DFT results

- monoclinic Cu$_{3}$GaAl$_{2}$Se$_{6}$ (space group C2): r2SCAN + spin-orbit coupling (remark: The undoped crystal's own electrons and holes change the coefficient by 10 μV/K or more up to 10¹⁸ per cm³ at 900 K, and the second set's often at heavier doping and lower temperature too. Those values hang on the gap, and on giving electrons and holes the same relaxation time. r2SCAN usually makes a gap too narrow. HSE06 gives these bands a gap of 1.87 eV) σ/τ at zero doping and T = 600 K 9.2e-05 ×10¹⁸ per Ω m s, σ/τ at zero doping and T = 900 K 0.0068 ×10¹⁸ per Ω m s
- L21 Ru$_{2}$VGa: HSE06 + spin-orbit coupling σ/τ at zero doping and T = 300 K 2.4 ×10¹⁸ per Ω m s, σ/τ at zero doping and T = 600 K 5.0 ×10¹⁸ per Ω m s, σ/τ at zero doping and T = 900 K 8.8 ×10¹⁸ per Ω m s
- rhombohedral CdInAsS (space group R3m): HSE06 + spin-orbit coupling σ/τ at zero doping and T = 600 K 0.0011 ×10¹⁸ per Ω m s, σ/τ at zero doping and T = 900 K 0.027 ×10¹⁸ per Ω m s
- half-Heusler NbIrGe (space group F-43m): HSE06 + spin-orbit coupling σ/τ at zero doping and T = 900 K 0.0070 ×10¹⁸ per Ω m s